Computed values

## AsCuNa2 (No. 63)
HSE06 + SOC results
relaxation-time-normalized electrical conductivity of the undoped crystal parallel to the a axis at 600 K: 1.4e-05 ×10¹⁸ per Ω m s
relaxation-time-normalized electrical conductivity of the undoped crystal parallel to the a axis at 900 K: 0.0017 ×10¹⁸ per Ω m s
b-axis electrical conductivity per relaxation time σ/τ of the undoped material at 600 K: 1.3e-05 ×10¹⁸ per Ω m s
b-axis electrical conductivity per relaxation time σ/τ of the undoped material at 900 K: 0.0018 ×10¹⁸ per Ω m s
relaxation-time-normalized electrical conductivity of the undoped crystal parallel to the c axis at 600 K: 3.3e-05 ×10¹⁸ per Ω m s
relaxation-time-normalized electrical conductivity of the undoped crystal parallel to the c axis at 900 K: 0.0048 ×10¹⁸ per Ω m s